Computed values

Task: estimate the PBEsol result for the band of the torsion of CH3 bonded to N (mixed with the torsion of CH3 bonded to C; Hf-N stretch of N bonded to two C and Hf; one mode per cell) at the reacting site after the step Si-H* + Hf(NEtMe)4 → Si-Hf(NEtMe)3* + HNEtMe on H-passivated Si(111) surface with one H bonded to each top-layer Si (cell area 1.2 nm²) (remark: not checked against measurements; the product may have lower forms).
Answer: IR intensity per cell from the dynamic dipole normal to the surface 0.1 km/mol

Task: estimate the harmonic free energies on RPBE//rev-vdW-DF2 result for atomic nitrogen adsorbed as a layer on Co(0001) (surface cell area 0.85 nm²) (remark: not checked against measurements; rough, and ignores reactions).
Answer: equilibrium coverage at 200 °C and 10 Pa N2 0.0 per nm², equilibrium coverage at 300 °C and 10 Pa N2 0.0 per nm² and equilibrium coverage at 400 °C and 10 Pa N2 0.0 per nm²